Compound, Space group, Case, Method, Remark, Result
CSi₃O₈, "P3m1, No. 156", -, DFT-LDA, doubtful, effective mass of electrons 0.68 m₀
ordered In₀.₂₅Ga₀.₅Al₀.₂₅P, "Cm, No. 8", -, HSE06@PBE, -, theoretical lowest direct band-gap energy E_dir 2.215 eV
CrSbS3, -, "sheet, +1.2% biaxial strain in its plane", WC, -, total magnetic moment per atom 0.6 μ_B/atom
GaCu₂, "I4/mmm, No. 139", -, GGA-PBE, -, volume 13 Å³ per atom
RuCo₂Ni₂Si₁₀, "I4mm, No. 107", (001) plane strained biaxially by -2.25%, SevenNet-0 (machine-learned potential), -, strain-induced change in total energy 2.571 meV per atom; mean biaxial stress (tension positive) -1.547 GPa
MoSiC₂, "Ima2, No. 46", -, r²SCAN, -, "near-Fermi-level density of states (DOS, window half-width ≈ 0.4 eV) 0.427 states/eV per atom; E − E(R3m ordering) 58.97 meV per atom"
Co₃Pd₄Ni₃, "Cm, No. 8", under uniaxial strain of -0.8% in the [100] direction, GGA-PBEsol, -, theoretical energy gap 0.0 eV
ZnGeTi₂O₆, "R3, No. 146", -, PET-MAD-S 1.6 (machine-learned potential), -, volume 11 Å³ per atom